Computed values

With r2SCAN, we obtain for a (101)-oriented surface of CrNi2Ir (I-4m2) (top layer Ni, then Ni and Ir and, on the other side, top layer Cr, then Ir) an average surface energy of 2.66 J/m2 and a half the trace of the mean surface stress tensor (tensile positive) of 1.5 N/m.

With r2SCAN with HSE06 band edges, we obtain for Sc vacancy in 2H-CuScO2 (P63/mmc) (remark: further charges may be stable) a number of unpaired spins in charge state -2 of 1 and a number of unpaired spins in charge state -3 of 0.00.

With r2SCAN, we obtain for a (001)-oriented surface of RbCuCl3 (C2/c) (top layer Cl, then Cu and, on the other side, top layer Cl, then Rb) an average surface energy of 0.23 J/m2, an energy separation of unfilled surface states below the conduction-band bottom of 0.14 eV and a half the trace of the mean surface stress tensor (tensile positive) of 0.0 N/m.

Calculations on a (10-11)-oriented surface of Ag6SbF12 (R-3) (top layer AgF, then Ag and, on the other side, top layer F, then F) with r2SCAN yield an average surface energy of 0.27 J/m2 and a half the trace of the mean surface stress tensor (tensile positive) of 0.1 N/m.